DFT results

Si dangling bond (backed by two Si and one O) with added F near the interface of Al-doped HfO2/SiO2 on Si(001), distance from interface 4 0.5 Å, within Si, underside (001) face adjoining SiO2 | DFT-HSE06 (remark: one site in one model; the site was built around H, so may be tight; a lower structure may be missing; not checked against measurements) | E_bind (EF at Si VBM, relative to interstitial F at 6.6 Å depth in Si, positive = bound): 2.80 eV | E_bind w.r.t. interstitial F lying 6.6 Å into the Si (mid-gap Fermi energy in Si, positive for exothermic binding): 3.64 eV | energy released on capture of an interstitial F atom from 6.6 Å inside the Si (EC − EF = 0 in Si): 3.58 eV